1. diffusion of the Al vacancy along the Σ9 (221)[1-10] symmetric tilt grain boundary in CsCl-type NiAl: RPBE (remark: not checked against measurements) segregation energy from the same defect in bulk NiAl (negative if bound) -0.27 eV
2. diffusion of the Ni vacancy along the coincidence interface of NiAl(110) with Ru(0001), matched at 8:15 surface cells, rotated by 30°, Ru strained by -0.2% and -2.2%: DFT (PBEsol) (remark: the same calculation in r2SCAN missed its lab check; an idealized interface) segregation energy from the same defect in bulk NiAl (negative if bound) -0.34 eV
3. diffusion of the Al vacancy along the coincidence interface of NiAl(110) with bcc Ta(110), matched at 2:3 surface cells, rotated by 0°, Ta strained by 0.1% and 0.1%: DFT (PBEsol) (remark: the same calculation in r2SCAN missed its lab check; an idealized interface) segregation energy from the same defect in bulk NiAl (negative if bound) -0.26 eV